Computed values

When CoAl2O4 (cubic, Fd-3m) is measured, the formation enthalpy is -1946.8 kJ/mol (298 K). trigonal cobalt aluminum oxide CoAl$_2$O$_4$ (P3m1, no. 156) was studied in r2SCAN+U, where its formation energy from the elements equals -2.82 eV atom⁻¹.